Simulation summary

In the lab, SnSr3O (Pm-3m) shows a density of 4.78 g/cm³ (perovskite type). With r2SCAN+rVV10, we obtain for antiperovskite SnSr3O a density of 4.92 g/cm3, a decomposition energy (negative if stable) of -65 meV atom⁻¹, a cohesion energy of 4.17 eV per atom and an electronic DOS g(E_F) of 0.00 per eV per atom.
With DFT-r2SCAN, we obtain for trigonal Ti2Zr2Fe3Li2Na3O15 [P3] a magnetization allowing for noncollinear spins of 0.00 T and a net magnetization per magnetic atom after relaxation of the spin directions of 0.00 μB.
With r2SCAN+DMFT at 600 K with a fixed double counting, we obtain for rhombohedral Mn8Ti3Sc [R3m] (double counting: fixed, bands: r2scan, kelvin: 600) a percentage of magnetic-ion-derived states at the poorer edge of the DMFT gap E_g, reported as 0 if E_g is zero or set by a wide band of 0.00 %.
Calculations on rhombohedral AlLaO3 [R-3] with DFT-r2SCAN yield a net magnetization of 0.00 μB/atom.